Simulation summary

Calculations on a surface Al atom (bonded to 3 O and H; 0.4 Å above the adsorbate-free surface's top heavy atom) beside intact adsorbed SiHCl3 on bare α-Al2O3(0001) (coverage 0.73 per nm²) with PBEsol ΔSCF on r²SCAN+rVV10 geometries (remark: its lab check passed, but had no case like this; its calibration, in a metal, may not carry over; at best metastable, as a reacted form is lower; a bond of the surface opens) yield a core-level Al 2p3/2 binding energy (from the vacuum level of the adsorbate-free surface, calibrated to one measured line) of 78.87 eV.
With PBEsol ΔSCF on r²SCAN+rVV10 geometries, we obtain for a surface Al atom (bonded to 3 N, and to F of the adsorbate; 0.1 Å above the adsorbate-free surface's top heavy atom; Al-N 1.88 to 1.92 Å, Al-adsorbate F 1.68 Å; one of 2 alike) beside reacted SF6 (split into F3S (on N) and 3 × F (on Al)) on bare AlN(10-10) (coverage 1.08 per nm²) (remark: its lab check passed, but had no case like this; its calibration, in a metal, may not carry over; other products may be lower) a core-level Al 2p3/2 binding energy (from the vacuum level of the adsorbate-free surface, calibrated to one measured line) of 78.27 eV.
With PBEsol ΔSCF on r²SCAN+rVV10 geometries, we obtain for a surface Al atom (bonded to 6 Ru and 3 Al, and to S of the adsorbate; level with the adsorbate-free surface's top heavy atom) beside reacted COS (split into CO (on Ru) and S (on Al and Ru)) on bare RuAl(110) surface (adsorbed at an areal density of 1.00/nm²) (remark: its lab check passed, but had no case like this; its calibration, in a metal, may not carry over; other products may be lower) a core-level Al 2p3/2 binding energy (from the Fermi level, calibrated to one measured line) of 72.35 eV.
Calculations on a surface Al atom (bonded to 6 Ni and 2 Al, and to Ga of the adsorbate; 0.2 Å above the adsorbate-free surface's top heavy atom) beside intact adsorbed GaEt3 on bare NiAl(110) (coverage 1.08 per nm²) with RPBE ΔSCF on r²SCAN+rVV10 geometries (remark: its lab check passed, but had no case like this; its calibration, in a metal, may not carry over; at best metastable, as a reacted form is lower) yield a core-level Al 2p3/2 binding energy (from the Fermi level, calibrated to one measured line) of 72.85 eV.
Calculations on a surface Al atom (bonded to 2 Al, and to 2 O and Cl of the adsorbate; 1.2 Å above the adsorbate-free surface's top heavy atom) beside reacted MoO2Cl2 (split into ClMo (on Al), 2 × O (on Al) and Cl (on Al)) on clean (111) surface of aluminum (adsorbed at an areal density of 0.91/nm²) with RPBE ΔSCF on r²SCAN+rVV10 geometries (remark: its lab check passed, but had no case like this; other products may be lower) yield a core-level Al 2p3/2 binding energy (from the Fermi level, calibrated to one measured line) of 73.80 eV and a core-level Al 2p3/2 binding-energy shift (relative to the substrate's own line) of 1.16 eV.
With HSE06 ΔSCF on r²SCAN+rVV10 geometries, we obtain for an Al atom (bonded to 3 O, and to O of the surface) of intact adsorbed Al(OMe)3 on hydroxylated α-cristobalite SiO₂(101) (single silanols, 4.9 OH/nm²) (adsorbed at an areal density of 0.61/nm²) (remark: its lab check passed, but had no case like this; its calibration, in a metal, may not carry over) a core-level Al 2p3/2 binding energy (from the vacuum level of the adsorbate-free surface, calibrated to one measured line) of 79.65 eV.
Calculations on an Al atom (in CH3AlCl; bonded to C and Cl, and to 2 Ge of the surface) of reacted AlMe2Cl (split into CH3AlCl (on Ge) and CH3 (on Ge)) on clean Ge(100)-p(2×2) with buckled dimers (adsorbed at an areal density of 0.78/nm²) with PBEsol ΔSCF on r²SCAN+rVV10 geometries (remark: its lab check passed, but had no case like this; its calibration, in a metal, may not carry over; other products may be lower) yield a core-level Al 2p3/2 binding energy (from the vacuum level of the adsorbate-free surface, calibrated to one measured line) of 77.69 eV.
Calculations on an Al atom (bonded to 2 C and Cl, and to O of the surface) of intact adsorbed AlMe2Cl on non-crystalline InGaZnO₄ carrying 6.9 OH per nm² of surface (adsorbed at an areal density of 0.86/nm²) with HSE06 ΔSCF on r²SCAN+rVV10 geometries (remark: its lab check passed, but had no case like this; one small patch, and a learned potential made the glass; the surface is metastable, as it has a lower form; its calibration, in a metal, may not carry over; a bond of the surface opens) yield a core-level Al 2p3/2 binding energy (from the vacuum level of the adsorbate-free surface, calibrated to one measured line) of 78.31 eV.
With PBEsol ΔSCF on r²SCAN+rVV10 geometries, we obtain for an Al atom (in AlCl2; bonded to 2 Cl, and to Si of the surface) of reacted AlMeCl2 (split into AlCl2 (on Si) and CH3 (on Si)) on bare Si(100), with buckled dimers (p(2×2)) (coverage 0.85 per nm²) (remark: its lab check passed, but had no case like this; its calibration, in a metal, may not carry over; other products may be lower) a core-level Al 2p3/2 binding energy (from the vacuum level of the adsorbate-free surface, calibrated to one measured line) of 79.49 eV.